AuAg₃ [Cmmm] by EAM (force field) → atomic volume 16.8 Å3/atom
CaPbHf2O6 [Amm2] by MACE-MPA-0 (machine-learned potential) → atomic volume 13.9 Å3/atom